First-principles data

At the transition-state theory on RPBE with r²SCAN+rVV10's prefactor level, a single manganese adatom on copper (110) subjected to 1.5% in-plane biaxial compression (remark: not checked against measurements; only a scale, as the barrier is under 3 kT) shows a per-path rate constant for hopping in the lowest-barrier direction at 400 °C of 1.6e+11 s⁻¹.